Simulation summary

crystal  space group  case  theory  magnetic moment per atom [Bohr magnetons per atom]
Co2Fe5  R-3m  -  vdW-DF2  2.21
FeIn2Se4  I-42m  (101) slab, 10.3 Å thick film  r2SCAN  0.57
Al8Co5CuNi2  Amm2  -  r2SCAN  0.24
CoRh3Ru4  P2/m  -  r2SCAN  0.29